Computed values

Formula; Space group; Theory; Remark; ΔE_mix vs. P4mm Ru4GeP and P4mm Ru4GeB [meV/atom]
B1 Ge2 P1 Ru8; I4mm, tetragonal; optB86b-vdW; doubtful: the cell and its end members may not have kept one structure; 6.217